DFT results

| Formula | Space group | Case | Functional | Remark | Si-C bond length (most elongated or least shortened bond) under a compressive strain of 24% [Å] |
|---|---|---|---|---|---|
| SiC | F$\bar{4}$3m | compressed along the [110] axis, cell otherwise free to relax | r²SCAN | past the first instability in r2SCAN | 1.854 |